Calculated properties

| crystal | symmetry | case | functional | remark | result |
|---|---|---|---|---|---|
| Sr3Al11 | C2/m, No. 12 | - | r²SCAN | - | density of states within about 0.4 eV of the Fermi energy 0.355 states/eV per atom |
| Zr5Sb3P | P6_3/mcm, No. 193 | neutral V_Sb defect, supercell size: 36 atoms | DFT-LDA | - | density of states within about 0.4 eV of the Fermi energy 0.597 states/eV per atom |
| TaNb2WP4 | Pmm2, No. 25 | neutral V_Nb defect (site 1 of 2), supercell size: 32 atoms | GGA-PBEsol | doubtful: the average over energy may be far from the value at the Fermi level itself, and can even change the other way | density of states within about 0.4 eV of the Fermi energy 0.341 states/eV per atom |
| V3B2 | P4/mbm | Zn substituting for V (12-fold site), 1 in 18 | HSE | - | density of states within about 0.4 eV of the Fermi energy 0.267 states/eV per atom |
| Mn4CrSe8 | R-3m | neutral Se vacancy (3-fold site), 26-atom cell | GGA-PBEsol | - | density of states within about 0.4 eV of the Fermi energy 0.625 states/eV per atom; electron spin polarization in an energy window around EF -16.45 %; net spin magnetic moment per cell 34.2 μ_B; maximum local spin moment 3.925 μ_B |
| Cu3SbTe2S2 | P1 | - | GAM | - | density of states within about 0.4 eV of the Fermi energy 0.401 states/eV per atom |
| Au4Sn2Sb | P2_1/m, No. 11 | - | GGA-PBEsol | - | density of states within about 0.4 eV of the Fermi energy 0.420 states/eV per atom |
| L12 CoPt3 | - | Nb_Co defect, with 25% niobium | GGA-PBEsol | - | density of states within about 0.4 eV of the Fermi energy 1.252 states/eV per atom; electron spin polarization in an energy window around EF -44.46 %; net spin magnetic moment per cell 8.901 μ_B; maximum local spin moment 2.038 μ_B |
| SnSi3 | C2/m, No. 12 | Ga_Sn defect, with 25% gallium | DFT-LDA | - | density of states within about 0.4 eV of the Fermi energy 0.118 states/eV per atom |
| MgTiPtPd | F-43m, No. 216 | neutral Pt_Mg defect, supercell size: 32 atoms | GGA-PBEsol | - | density of states within about 0.4 eV of the Fermi energy 0.774 states/eV per atom |
| Mn3SnC | Pm-3m | B substituting for C, 1 in 7 | GGA-PBEsol | - | density of states within about 0.4 eV of the Fermi energy 0.828 states/eV per atom; electron spin polarization in an energy window around EF -30.67 %; net spin magnetic moment per cell 22.35 μ_B; maximum local spin moment 1.059 μ_B |
| Cd5STeSe3 | Cm, No. 8 | - | r²SCAN | - | density of states within about 0.4 eV of the Fermi energy 0.255 states/eV per atom |
| θ-Al2Cu | I4/mcm | - | optB88-vdW | - | density of states within about 0.4 eV of the Fermi energy 0.349 states/eV per atom |
| CuAu-type NbIr | - | Al_Ir defect, 1-in-16 replacement | GGA-PBEsol | - | density of states within about 0.4 eV of the Fermi energy 0.776 states/eV per atom |
| Sn8Si7C | P1, No. 1 | neutral Sn_Si defect (site 7 of 7), supercell size: 32 atoms | rSCAN | - | density of states within about 0.4 eV of the Fermi energy 0.133 states/eV per atom |
| Sc4GeAs2Se | P2/m, No. 10 | Ti_Sc defect (next to 3 As, 1 Ge and 2 Se), with 6.25% titanium | r²SCAN | - | density of states within about 0.4 eV of the Fermi energy 0.233 states/eV per atom |
| Nb4Ir5 | I4/mmm, No. 139 | - | r²SCAN | doubtful: the cell's symmetry or starting geometry may have kept it from a lower structure | density of states within about 0.4 eV of the Fermi energy 0.685 states/eV per atom |
| Ca5Mg | P4/mmm, No. 123 | neutral V_Ca defect (site 3 of 3), supercell size: 24 atoms | TM | - | density of states within about 0.4 eV of the Fermi energy 1.114 states/eV per atom |
| Ta8B15P | P-6m2, No. 187 | - | OFR2 | - | density of states within about 0.4 eV of the Fermi energy 0.347 states/eV per atom |
| Pt3In7 | Im-3m, No. 229 | Bi_In defect (4-fold site), 1-in-28 replacement | r²SCAN+SOC | - | density of states within about 0.4 eV of the Fermi energy 0.246 states/eV per atom |
| ScCu4Al | F-43m | Ga substituting for Al, 1 in 4 | r²SCAN | - | density of states within about 0.4 eV of the Fermi energy 0.238 states/eV per atom |
| ZrSe3 | P2_1/m, No. 11 | W_Zr defect, 1-in-12 replacement | rVV10 | - | density of states within about 0.4 eV of the Fermi energy 0.193 states/eV per atom |
| TaPd9Ga2 | I4/mmm, No. 139 | - | r²SCAN | - | density of states within about 0.4 eV of the Fermi energy 0.426 states/eV per atom |
| NbMoAs4 | P2/m, No. 10 | - | mBEEF | - | density of states within about 0.4 eV of the Fermi energy 0.344 states/eV per atom |